DFT results

CoFe (P-6m2), Ru substituting for Fe, 1 in 18; PBEsol (remark: doubtful: the cell isn't fully relaxed); density of states within about 0.4 eV of the Fermi level: 1.595 states/eV per atom; spin polarisation near the Fermi level: 18.10 %; net spin moment of the cell: 19.05 μB; largest spin moment on one atom: 1.796 μB
MgTiTa(1 1 0) surface (P4/nmm), 4.6 Å film; HSE06 (remark: doubtful: it includes the strain energy of another functional's geometry); surface energy: 1.79 J/m2
LiCd2GaS4 (I-42m), neutral missing Li atom (v_Li), 32-atom cell; LAK; calculated widest gap near the Fermi level: 2.680 eV; calculated gap between filled and empty levels: 0.000 eV
Sc3Mn2PdGe3 (Amm2), (010) surface, 5.6 Å film; HSE06 (remark: not the ground state); magnetic moment: 1.04 μB/atom